Simulation summary

monoclinic ZrTiSiGe (P2$_{1}$/m, No. 11) / PET-MAD-S 1.6 (machine-learned potential) / bulk modulus 126 GPa
rhombohedral AlP(0001) surface (R$\bar{3}$m, No. 166), 6.6 Å film / DFT (PBE) / surface energy 0.61 J/m2
monoclinic VRuO$_{4}$ (P2$_{1}$/c, No. 14) / SevenNet-0 (machine-learned potential) / bulk modulus 256 GPa
orthorhombic Na$_{2}$CdCl$_{4}$(0 1 0) surface (Pbam, No. 55), 11.8 Å film / HSE06@PBE / ionization energy 8.01 eV
In3Al2P3As2 (Cm), (010) surface, 6.1 Å film / DFT (PBE) (remark: doubtful: it includes the strain energy of another functional's geometry) / surface energy 0.68 J/m2
orthorhombic Ge$_{2}$N$_{2}$O (Cmc2$_{1}$, No. 36) / GLLB-SC / computed band gap 4.52 eV
trigonal Mg$_{2}$ZnO$_{3}$ (P$\bar{3}$m1, No. 164), substitutional In impurity at the Mg site (In$_{\mathrm{Mg}}$) (site 3 of 3), 1 in 16 / DFT (PBEsol) / substitution energy 4.67 eV
B33 ZrNi (Cmcm), (010) surface, 15.0 Å film / DFT (PBE) / work function 3.61 eV
tetragonal LiGaO$_{2}$(1 1 0) surface (P4/mmm, No. 123), 6.4 Å film / r2SCAN meta-GGA / computed band gap 1.03 eV; vs measured: bulk LiGaO2 (orthorhombic, Pna21): band gap 5.6 eV
rhombohedral GeSb$_{2}$Te$_{4}$ (R3m, No. 160), atomically thin sheet, 1 layer / RPBE (remark: doubtful) / electron affinity 4.43 eV
rhombohedral Cu$_{3}$TaSe$_{3}$S (R3m, No. 160) / DFT (PBEsol) / energy of formation -0.52 eV/atom
cubic Nb$_{6}$CdIn (Pm$\bar{3}$, No. 200) / TPSS / energy of formation 0.09 eV/atom
trigonal Si$_{3}$Ge$_{5}$ (P3m1, No. 156), substitutional P impurity at the Ge site (P$_{\mathrm{Ge}}$) (site 3 of 5), 20% P / HSE06 hybrid DFT (remark: doubtful) / net spin moment of the cell 0.250 μB / largest spin moment on one atom 0.050 μB
tetragonal LaNi$_{2}$Ge$_{2}$(1 0 0) surface (I4/mmm, No. 139), 8.3 Å film / DFT-LDA / surface energy 1.54 J/m2
monoclinic AgFeMo$_{2}$O$_{8}$ (P2, No. 3), neutral O-site vacancy (V$_{\mathrm{O}}$) (site 1 of 4), 24-atom cell / LDA+U (remark: not the ground state) / net spin moment of the cell 8 μB / largest spin moment on one atom 3.817 μB
W5Mo (Cmmm), (010) surface, 6.8 Å film / DFT (PBEsol) / computed band gap 0.00 eV